Computed values

compound & space group & system & method & remark & result \\
\hline
gaseous Ga(hfac) & - & hfac: hexafluoroacetylacetonato & PBE0-D3(BJ) & - & electric dipole moment 0.72 D; HOMO eigenvalue -7.71 eV; calculated HOMO-LUMO separation 4.80 eV; E_ZPVE 174.9 kJ/mol; molar entropy under standard conditions of pressure, 298 K 484 J/(mol K); calculated harmonic wavenumber of the strongest IR absorption band 1239 cm-1 \\
beta-Si3N4 & P63/m & interstitial Ir, net spin 2 μB at charge +1 and 1 μB at charge 0 & HSE06 & such energies were too low in their lab check & vertical luminescence energy for conduction-band electron capture, initial defect charge +1 1.54 eV; vertical excitation energy from the defect level to the CBM, initial charge state 0 4.21 eV; vertical emission energy for radiative capture of a hole by the defect in charge state 0 1.55 eV; vertical photoionisation energy for hole release from charge state +1 4.23 eV \\
bare Mo(110) & - & O atom (in MoO2; bonded to Mo, and to 3 Mo of the surface) of the adsorbed product of the step MoO2Cl* → MoO2* + Cl* (earlier: MoO2Cl2 dissociates at its bond to Cl), coverage 0.89 per nm² & RPBE ΔSCF on r2SCAN+rVV10 geometries & its lab check passed, but had no case like this; the product may have lower forms & O 1s binding energy (referenced to the Fermi level, calibrated to one measured line) 530.91 eV \\
4H-silicon carbide & - & F_C defect, 4H polytype, charge +2, spin 1/2, on the quasi-cubic site of C, about Cs symmetry, nucleus: Si with 4 C at 1.87 to 1.89 Å, 3.08 Å from the atom with the most spin & r2SCAN on HSE06 geometries & this charge is never the stable one & spin-up minus spin-down electron count in the atom's Voronoi cell 0.009 electrons \\
amorphous SiO2 with 4.1 OH per nm² & - & band of the umbrella of SiH3 bonded to O (one mode per cell) at the reacting site after the step O-H* + SiH3(NiPr2) → O-SiH3* + HNiPr2, 1.5 nm² cell & rev-vdW-DF2 & such values missed their lab check in r2SCAN+rVV10; one small patch, and a learned potential made the glass; the product may have lower forms & ν̃_harm 947 cm-1 \\
rhodium metal & No. 225 & Zn on Rh's site at the coherent twin boundary on (111) & PBEsol on r2SCAN geometries & not checked against measurements & E_seg at the site nearest the fault plane, negative for binding -0.089 eV \\
gas-phase dissociation SiCl3(StBu) → SiCl3 + StBu & - & - & r2SCAN-D4//ωB97X-D3(BJ) & not checked against measurements & bond dissociation energy at 0 K 3.52 eV \\
ZrO2:(Lu,Nb) in the polar Pca2₁ phase, on 6.25% and 6.25% of cation sites respectively & - & σ = 0, Zr28Lu2Nb2O64 SQS (one configuration), homogeneous P reversal through P4_2/nmc & r²SCAN & not checked against measurements & polarisation switching barrier 33.8 meV per formula unit; reaction energy of polarization switching, E_final − E_initial, without dopant rearrangement -2.2 meV per formula unit; c-axis spontaneous polarization, half the polarization change on switching 51.5 μC/cm² \\
amorphous InZnO_x (In/Zn = 1/3) & - & Zn atom (bonded to 5 O; to 4 O without the defect; 3.83 Å from the defect) at an O vacancy holding one H (charge -1; as H on metal; the missing O was bonded to 4 Zn; nearest metals Zn at 1.3 Å, Zn at 1.7 Å, Zn at 1.7 Å, Zn at 2.8 Å and In at 3.3 Å) & LAK on r2SCAN geometries & such values missed their lab check; a learned potential made the glass; it may ionize in a larger cell; metals trap two of the electrons, and in HSE06 such forms are almost never as stable as charge +1; includes a lasting rearrangement of the glass & ⁶⁷Zn C_Q -10.9 MHz \\
gas-phase reaction BCl3(PH3) → BCl3 + PH3 & - & - & PBE0-D3(BJ) & this method missed its lab check & ΔH_diss(298 K) of the bond 35.3 kJ/mol; ΔrS(298 K, 1 bar) 146 J/(mol K) \\
sinoite (disilicon dinitride oxide) & - & Zn_Si defect, charge -1, spin 1/2, about C1 symmetry, nucleus: N with 3 Si at 1.72 to 1.73 Å, 2.72 Å from the atom with the most spin & HSE06 & - & a_iso(¹⁴N) 2.48 MHz; dipolar hyperfine coupling T of ¹⁴N (A∥ = A_iso + 2T) 2.77 MHz; quadrupolar coupling constant CQ for nitrogen-14 -1.89 MHz; ηQ 0.14; spin-up minus spin-down electron count in the atom's Voronoi cell 0.047 electrons; spin-up minus spin-down s occupation in the atom's PAW sphere 0.002 electrons \\
gaseous GaF3(NHMe2) & - & name: (dimethylamine)trifluorogallium & ωB97M-V//ωB97X-D3(BJ) & - & Ga 4s contribution to the orbital occupied by the extra electron in the fragmented anion 45 %; Ga 4p contribution to the orbital occupied by the extra electron in the fragmented anion 24 %; F 2p contribution to the orbital occupied by the extra electron in the fragmented anion 23 %; proportion of the fragmented anion's extra-electron orbital not accounted for by shells occupied in the isolated atoms 6 %; excess-electron orbital RMS radius, dissociated anion 1.7 Å \\
Cl on O's site in amorphous In-Ga-Zn oxide (In:Ga:Zn = 1:3:2) & - & charge +1, as a chloride ion, with Cl bonded to Zn at 2.27 Å, Zn at 2.55 Å, Ga at 2.59 Å, In at 2.87 Å & r²SCAN & a learned potential made the glass & highest harmonic frequency from a partial Hessian of the defect atoms only 313 cm-1; QTAIM charge of that Cl atom -0.65 e \\
hydroxylated monoclinic HfO2(-111), with 2.3 terminal OH and 2.3 bridging OH per nm² & - & band of the O-H stretch of weakly hydrogen-bonded OH bonded to two Hf (one mode per cell) at the reacting site after the step O-H* + HfI4 → O-HfI3* + HI, 1.3 nm² cell & r2SCAN+rVV10 & such values missed their lab check in r2SCAN+rVV10; the product may have lower forms & ν̃_harm 3609 cm-1; harmonic frequency of the deuterated isotopologue (D replacing H) 2625 cm-1 \\
amorphous phase of Hf2Si2O5N2 & - & reaction Hf-N + HF → Hf-F + H-N of one molecule with one Hf-N bond, at one 2.12 Å bond picked for a low product, with the attacked Hf bonded to 3 N and 3 O, and the leaving N to 2 Si and 1 Hf at angles of 121° and 123° to the bond, in the product & r2SCAN+rVV10 & a learned potential made the glass; other bonds change too; the molecule splits at another bond first; the attacked bond doesn't fully break & d(Hf–N) between the attacked and leaving atoms 2.34 Å; distance between the attacked Hf and the F of the molecule 2.26 Å; distance between the F of the molecule and the transferred H 3.24 Å; distance of the transferred hydrogen atom from the leaving nitrogen atom 1.04 Å \\
the gas-phase abstraction HfI4 + H → HfI3 + HI & - & - & ωB97X-D3(BJ) & - & Hirshfeld charge of Hf in the first product 0.37 e; H-I bond length in the second product (bond formed by the reaction) 1.61 Å; H–I Mayer bond order in the second product (new bond) 0.99 \\